At the PBEsol level, AgLiP2Se6 in C2 shows a volume per atom of 22 Å³ per atom.

According to LDA, ordered Mg0.25Cd0.25Zn0.5O in Pm (+2% uniaxial strain along [001]) has a lattice parameter a of 5.248 Å, a cell length b of 3.247 Å, a unit-cell parameter c of 11.72 Å, a density ρ of 5.512 g/cc, a mean distance to the closest neighbouring atom of 1.973 Å and a smallest first-neighbour distance of cadmium of 2.140 Å.